{"compound": "AuGeLaSr(110) slab", "space_group": "F-43m", "system": "7.9 Å film", "method": "WC", "remark": "doubtful: it includes the strain energy of another functional's geometry", "E_surf [J/m²]": 0.9}
{"compound": "GaIn2Se3", "space_group": "C2/m", "system": "Si_Ga, 1 in 6", "method": "optB88-vdW", "remark": "doubtful: it includes the strain energy of another functional's geometry", "substitution energy E_sub [eV]": 1.5}
{"compound": "BrCl3FrK2Rb", "space_group": "Pm", "method": "r2SCAN", "CBM effective mass [m0]": 0.41}
{"compound": "TaNi", "space_group": "P4/nmm", "system": "(001) surface, 5.8 Å film", "method": "r²SCAN+rVV10", "WF [eV]": 4.7}
{"compound": "Ga2SSe2(010) slab", "space_group": "Cm", "system": "9.4 Å film", "method": "HSE06", "avg. NN distance r_NN [Å]": 2.297, "film thickness (nucleus to nucleus) [Å]": 9.535, "minimum interatomic distance [Å]": 2.172}
{"compound": "MnSbTi", "space_group": "P4/nmm", "method": "GAM", "lowest Γ-point phonon frequency excluding acoustic modes (imaginary reported as negative) [1/cm]": 114.4}
{"compound": "Mo3Nb2W2", "space_group": "C2/m", "method": "OFR2", "D(E) averaged from about 0.2 eV below to about 0.2 eV above E_F [states/eV per atom]": 0.495}
{"compound": "rock-salt InP", "space_group": "Fm-3m", "system": "W substituting for In, 25% W", "method": "WC", "D(E) averaged from about 0.4 eV below to about 0.4 eV above E_F [states/eV per atom]": 0.587}